Computed values

Crystal & Space group & System & Method & Remark & Result \\
\hline
Y$_{2}$Mg$_{3}$(110) surface & P4/mmm & 7.9 Å film & r²SCAN+D3(BJ)-ATM & - & work function 3.66 eV \\
In$_{3}$Cu$_{8}$Hf & Cm & Sn dopant on an In site (next to 12 Cu, 3 Hf and 1 In), 1 in 9 & HSE06 & - & density of states within about 0.4 eV of the Fermi level 0.246 states/eV per atom \\
AgAuScY & - & thin (110)-oriented layer, about 10 Å thick, with Mg for the outermost Ag & HSE06 & - & computed band gap 0.00 eV \\
NbMo6 & C2/m & - & r²SCAN & - & density of states within about 0.4 eV of the Fermi level 0.523 states/eV per atom \\
AgGeSiP3 & Cm & (010) surface, 7.5 Å film & HSE06 & - & computed band gap 0.75 eV \\
Bi$_{2}$NdLi$_{3}$ & P$\bar{3}$m1 & - & PBEsol+SOC & - & net moment 0.54 μB/atom \\
LaBiAl2O6 & Imm2 & - & HSE06 & - & lattice constant a 5.365 Å; lattice constant b 7.522 Å; lattice constant c 5.417 Å \\
CuRh$_{2}$Mo & I4/mmm & - & r²SCAN & - & energy of formation -0.14 eV/atom \\
wolframite-type MoNiO$_{4}$(001) surface & P2/c & 7.3 Å film & HSE06 & not the ground state & largest spin moment on one atom 1.703 μB \\
Pt3SSe2Te3 & Cm & neutral Se-on-Te antisite (site 1 of 3), 27-atom cell, from the pure elements & rVV10 & - & defect formation energy 0.03 eV \\
Sn$_{5}$Rh$_{3}$Y$_{2}$ & P2$_{1}$ & Cd dopant on a Sn site (site 5 of 5), 1 in 20 & r²SCAN+D3(BJ) & - & density of states within about 0.4 eV of the Fermi level 0.431 states/eV per atom \\
Ga$_{6}$YCa$_{2}$(10$\bar{1}$0) surface & P6/mmm & 12.7 Å film & HSE12s & - & computed band gap 0.00 eV \\